Within DFT (r2SCAN), monoclinic Br1 C3 Sr1 (No. 11) is found to have a calculated band gap of 0.00 eV.
Within hybrid DFT (HSE06), monoclinic Ga1 P1 (No. 8) is found to have a calculated band gap of 1.58 eV. As measured, Ga1 P1 (phase not stated) has a band gap of 2.26 eV (indirect, p-type).
monoclinic Bi4 F9 Mg2 Na1 O4 (No. 9) was studied in G0W0 with spin-orbit coupling, where its calculated band gap equals 4.69 eV.
rhombohedral Cs4 Ga12 Hg1 P4 Sb6 (No. 146) was studied in DFT (r2SCAN), where its calculated band gap equals 0.17 eV.
Within hybrid DFT (HSE06), triclinic As5 Sn2 (No. 2) is found to have a calculated band gap of 0.00 eV.
Within hybrid DFT (HSE06), orthorhombic B3 Be1 Th1 W1 (No. 55) is found to have a calculated band gap of 0.00 eV.
cubic Li1 Mn3 Te4 (No. 221) was studied in DFT (r2SCAN), where its calculated band gap equals 0.00 eV.
Within hybrid DFT (HSE06), cubic O4 Sn3 Zn1 (No. 225) is found to have a calculated band gap of 1.15 eV.